{"compound": "LuScAl₂O₆ (121)", "space_group": "P2₁/m, No. 11", "system": "against: InP", "method": "band alignment (HSE06, as a correction to r²SCAN)", "barrier for electrons from InP by HSE06 [eV]": 2.89, "barrier for holes from InP by HSE06 [eV]": 2.55, "limiting barrier from InP by HSE06 at the most stable face [eV]": 2.55}
{"compound": "Ba₂SrIrO₆ (010)", "space_group": "C2/m, No. 12", "method": "band alignment (HSE06, as a correction to r²SCAN)", "remark": "about 1.9 eV more on a face of like energy", "barrier for electrons from InP by HSE06 [eV]": 0.40}
{"compound": "BaBi₆O₄(PO₄)₄ (001)", "space_group": "P1̄, No. 2", "method": "band alignment (HSE06, as a correction to r²SCAN)", "barrier for electrons from InP by HSE06 [eV]": 2.38, "barrier for holes from InP by HSE06 [eV]": 1.14, "limiting barrier from InP by HSE06 at the most stable face [eV]": 1.14}